Calculated properties

crystal, symmetry, case, functional, remark, result
ordered Hf0.5Zr0.5O2, "Pc, No. 7", "V_O-La_Hf complex, polar orthorhombic phase, Hf and Zr in alternate (001) planes, charge 0, spin 1/2, on the O site with 2 Hf and 1 Zr at a mean 2.11 Å, about C1 symmetry, nucleus: O with 2 Hf at 2.03 to 2.24 Å and 1 Zr at 2.15 Å, 4.02 Å from the atom with the most spin", hybrid DFT (HSE06), -, isotropic hyperfine parameter a for ¹⁷O -7.56 MHz; anisotropic part b of the ¹⁷O hyperfine interaction (A∥ = a_iso + 2b) -1.99 MHz; ¹⁷O quadrupolar coupling constant C_Q 1.66 MHz; electric field gradient asymmetry parameter 0.54; integrated spin magnetization in the atom's Voronoi volume 0.035 electrons; site-projected net spin of s character (PAW sphere) 0.001 electrons
Bi_3 cluster on 1L-MoSe2, -, lowest flat-lying form, r2SCAN+rVV10, -, "d_min(Bi-Bi) in the cluster 2.87 Å; d_min(Se_surf) 3.45 Å; net Bader charge of the cluster 0.22 e; Hirshfeld net spin population N↑ − N↓ of the cluster 0.8 μB; binding energy of the cluster to the surface, relative to the free cluster in the same frozen geometry (positive if bound) 0.76 eV"
zinc blende gallium(III) arsenide, "F-43m, No. 216", "Pt_i defect, charge +1, spin 1/2, about C1 symmetry, nucleus: As with 4 Ga at 2.46 to 2.54 Å and 1 Pt at 2.62 Å, 4.28 Å from the atom with the most spin", hybrid DFT (HSE06), -, ⁷⁵As nuclear quadrupole coupling constant 65.3 MHz; electric field gradient asymmetry parameter 0.22; integrated spin magnetization in the atom's Voronoi volume 0.040 electrons; p-projected spin magnetization within the atom's PAW sphere 0.021 electrons; atomic d spin population ρ_d (PAW sphere) 0.001 electrons
"acetylacetone (enol) adsorbed on fluorinated monoclinic ZrO2(001), with 7.5 bridging F per nm²", -, "coverage 0.93 per nm², intact", r2SCAN+rVV10, not checked against measurements, "E_slab+ads − E_slab − E_ads,free -1.49 eV"
the reaction HCOOH* → HCO* + OH* on Mo(321) precovered with 3.0 (CH3)3CN per nm², -, 1.67 nm² cell, harmonic transition-state theory on optB88-vdW//rev-vdW-DF2, "the same calculation in rev-vdW-DF2 missed its lab check on clean surfaces' barriers; the layer has a lower arrangement that the search missed; counts from the reactant's rearranged layer; the top may be too high, as its layer is in a higher form than the reactant's; the search may have missed a lower arrangement of the layer; any barrier to entering the layer is left out", "log10 of the reactive sticking probability at 300 °C, assuming no blocking by the layer 0.0"
"undercoordinated In with one dangling bond, two bonds to As and one to O near the interface of HfO2-capped, In-terminated InAs(001)", -, "0.2 Å into the InAs from interface 1, the upper cation-terminated (001) face of InAs against HfO2", TASK, one site in one model; the same calculation in HSE06 failed its lab check on Si and SiC, effective correlation energy U for defect charge q = 0 0.20 eV
amorphous oxide with a metal composition of In:Ga:Zn = 3:2:1, -, "O atom (bonded to 2 In and 1 Ga; 3.61 Å from the defect) at interstitial H (charge -1; as H on metal; nearest metals Zn at 1.8 Å, In at 1.8 Å, In at 2.7 Å, Zn at 3.3 Å and Zn at 3.3 Å)", DFT (r2SCAN), "not checked against measurements; a learned potential made the glass; usually not the lowest form at this charge; without the cell's charged background, about 0.2 eV higher per unit of positive charge; with the core hole its sign may differ", "O 1s binding energy shift in the initial-state approximation, relative to the O mean in the pristine film -0.85 eV; change in the atom's initial-state O 1s binding energy on introducing the defect -0.47 eV"
the gas-phase protolysis MoH2Cp2 + CH3CH(CH3)OH → MoH(CH3CH(CH3)O)Cp2 + H2, -, -, ωB97M-V//ωB97X-D3(BJ), this method missed its lab check on activation energies, ΔH‡(298 K) relative to separated reactants on the singlet surface 230.1 kJ mol⁻¹
zinc blende gallium antimonide, "F-43m, No. 216", "Li_i defect, with the pure elements as reservoirs", r2SCAN+rVV10 with HSE06 band edges, an unsure finite-size correction; a lower state may be missing; not checked against measurements, midgap formation energy -0.41 eV; lowest-formation-energy charge state at midgap 1 e
isolated slab with 6 metal-atom layers built from bulk P42/nmc HfO2 in the (001) orientation, -, "indexed on a 3.6 × 3.6 × 5.2 Å cell, with 2 NH3 taken up on each face per 25 Å² cell", PBEsol on r2SCAN+rVV10 geometries, not checked against measurements; the bare film is only metastable; it may have no barrier to the lower form; only metastable, E_ads per NH3 on the clean slab (negative if exothermic) -0.790 eV
"Re-substituted 2H-WSe2 (P63/mmc, 3.12% of W replaced, N_Re = 5.0×10²⁰ cm⁻³)", -, "bulk layered crystal, periodic array of neutral dopants, at the undoped r2SCAN+rVV10 lattice, site symmetry mm2", r2SCAN+rVV10, "not checked against measurements; another form is close in energy, and other methods may prefer it", average relative lattice constant change expected on relaxing the supercell -0.004 %; Δc/c upon cell relaxation -0.031 %; lattice strain perpendicular to the c axis upon cell relaxation 0.009 %; linear lattice strain per unit dopant concentration -0.08 Å^3; calculated change in E_g due only to the lattice strain from the dopants -0.002 eV
amorphous Ga-Zn-O with Ga:Zn = 2:1, -, "O atom (bonded to 2 Ga and 1 Zn; 4.00 Å from the defect) at an O vacancy with one H 2.8 Å away (charge -1; as H on metal; the missing O was bonded to 2 Ga and 1 Zn; the metals nearest to the vacant site are Ga at 1.5 Å, Ga at 1.5 Å, Zn at 2.6 Å, Ga at 3.5 Å and Zn at 3.5 Å)", DFT (r2SCAN), "not checked against measurements; a learned potential made the glass; metals trap two of the electrons; without the cell's charged background, about 0.2 eV higher per unit of positive charge; with the core hole its sign may differ", "O 1s binding energy shift in the initial-state approximation, relative to the O mean in the pristine film 0.09 eV; change in the atom's initial-state O 1s binding energy on introducing the defect -0.18 eV"
molybdenum phosphide (MoP), "P-6m2, No. 187", "vacancy-mediated germanium diffusion, on Mo's site, paired with a vacancy of Mo", DFT (r2SCAN), not checked against measurements; a structure wasn't relaxed in its final electronic state; an upper bound; activation energies built on it missed their lab check, "barrier to migration parallel to the (001) plane 3.79 eV; upper limit on the migration energy for diffusion in all three dimensions 4.71 eV; highest saddle-point energy for solute jumps, relative to the most stable solute–vacancy pair 3.76 eV"
amorphous In-Zn-O with In:Zn = 2:1, -, "Zn atom (bonded to 4 O at 1.92 to 2.07 Å), defect-free, quenched sample 8", HSE06 on r2SCAN geometries, such values missed their lab check; a learned potential made the glass, C_Q(⁶⁷Zn) 18.3 MHz
dissociation of adsorbed CH3C(O)CHCCH to adsorbed CH2C(O)CHCCH and H on Sc/Si-terminated ScSi(010) (unit cell with c < a < b), -, -, optB88-vdW//rev-vdW-DF2, not checked against measurements, reaction energy for separately adsorbed reactants and products 0.10 eV
molybdenum atom replacing nickel at the Σ3 [1-10](112) symmetric tilt grain boundary in NiAl of CsCl type, -, "substituting for Ni 2.4 Å from the boundary plane, one solute atom per 0.80 nm²", DFT (r2SCAN), not checked against measurements, energy of the segregated solute minus that of the solute on a substitutional site in bulk NiAl -0.06 eV